Calculated properties

HSE06 on r2SCAN geometries predicts that an In atom (neighbours O at 2.11, 2.13, 2.17 and 2.23 Å; H at 1.79 Å; nearest metal Zn at 3.02 Å; 1.79 Å from the defect) at an O vacancy with one H 2.3 Å away (charge -1; as H on metal; the missing O was bonded to 3 In and 1 Ga; the metals nearest to the vacant site are In at 1.9 Å, In at 1.9 Å, Ga at 2.1 Å, In at 2.6 Å and Ga at 3.6 Å) in InGaZnO4 in the amorphous phase (remark: such values missed their lab check, which had only other elements; a learned potential made the glass; it may ionize in a larger cell; metals trap two of the electrons, and in HSE06 such forms are almost never as stable as charge +1) has a ¹¹⁵In nuclear quadrupole coupling constant (C_Q) of 255 MHz and an asymmetry η_Q of the quadrupole coupling tensor of 0.78.
r2SCAN gives a Ga atom (bonded to 4 O; 3.39 Å from the defect) at an O vacancy (charge +2; the missing O was bonded to 3 In and 1 Ga; nearest metals In at 2.1 Å, Ga at 2.2 Å, In at 2.3 Å, In at 2.6 Å and Ga at 3.4 Å) in amorphous ternary oxide containing indium and gallium in a mole ratio of 1 to 1 (remark: not checked against measurements; a learned potential made the glass; without the cell's charged background, about 0.2 eV higher per unit of positive charge; with the core hole its sign may differ) an initial-state chemical shift of the Ga 1s binding energy from its mean in the defect-free film of 0.20 eV and a ΔE_B(Ga 1s, initial state) with respect to the same site in the defect-free cell of 0.18 eV.